crystal, space group, method, remark, energy of mixing from ScCuSe2 and ScAgSe2 in the C2/m structure [meV/atom]
Sc2CuAgSe4, "Cm, #8", r²SCAN+rVV10, doubtful: it includes the strain energy of another functional's geometry, 28.06